Simulation summary

Formula  Space group  System  Functional  Remark  Result
trigonal Co₂AlSi₂  P3̄m1  +1.5% biaxial strain in the (10-10) plane  r2SCAN meta-GGA  -  cell length c 4.652 Å; ρ_calc 5.432 g/cc; average nearest-neighbour interatomic distance 2.292 Å; shortest Si–X distance (X in the first shell) 2.276 Å; maximum first-shell bond length around silicon 2.790 Å; strain perpendicular to the (101̄0) plane -0.863 %
rhombohedral Pb₄SSe₂Te  R3m  -  r2SCAN meta-GGA  -  formation enthalpy -0.63 eV per atom
trigonal Cs₃HF₂  P3̄m1  -  PET-MAD-S 1.6 (machine-learned potential)  without LO-TO splitting  highest Γ-point phonon frequency 687 cm^-1
tetragonal NaLaVO₄  P4/nmm  -0.75% uniaxial strain along [001]  HSE06 hybrid DFT  not the ground state  net magnetic moment μ 0.14 μB per atom
K2Li3I5  C2/m  -  DFT (PBEsol)  -  formation enthalpy -1.47 eV per atom
trigonal ordered CGe₀.₅Si₄.₅  P3m1  -  r2SCAN meta-GGA  -  density of states within about 0.4 eV of the Fermi energy 0.091 states/eV per atom
ZrIrCuZn  I-4m2  on the lattice of ZrIrPtZn  HSE12s+SOC  -  calculated electronic band gap 0.00 eV
orthorhombic PbZn₃Se₂Te₂  Amm2  -  DFT-LDA  -  calculated smallest valence-to-conduction band gap at the same k-point 1.206 eV